DFT results

Compound, Space group, Method, Elastic shear modulus [GPa], Young's modulus E [GPa]
BaPd2O4, I41/a, r2SCAN, 25, 70
VLiCs2O4, Cmc21, r2SCAN, 12, 32
CaZr4P6O24, R-3, r2SCAN, 45, 116
Zr3O4, Amm2, PBEsol, 126, 316